NaZnAsO4 in #82 by DFT-PBEsol -> average electron effective mass 0.43 m_e
MgHgZn2Se4 in I-4 by DFT (LDA) -> average electron effective mass 0.07 m_e
AlB2PAs2 in #44 by WC -> average electron effective mass 0.35 m_e
Ag2ZnIn2S5 in #8 by PBEsol+D3 (remark: doubtful: the gap is so narrow that the bands may be inverted) -> average electron effective mass 0.09 m_e
SiSe2 in #115 by rSCAN (remark: doubtful: the result may have an error that comes from the set-up or the analysis) -> average electron effective mass 0.25 m_e
CsRb2TaS2Se2 in #42 by DFT-PBEsol -> average electron effective mass 1.07 m_e
BaSn5Te6 in #12 by OFR2 (remark: doubtful) -> average electron effective mass 0.14 m_e
GaB2P3 in #44 by N12 -> average electron effective mass 0.34 m_e
InAlPSb in #156 by DFT-r2SCAN -> average electron effective mass 0.10 m_e
O3-NiO2, nanosheet, 4-layer slab by HSE12 -> average electron effective mass 0.74 m_e
In2TeSe in #186, nanosheet, 1-layer slab by r2SCAN+D3(BJ) -> average electron effective mass 0.19 m_e
Zr2Pt3Se10 in #12, nanosheet, 2-layer slab by rVV10 -> average electron effective mass 0.64 m_e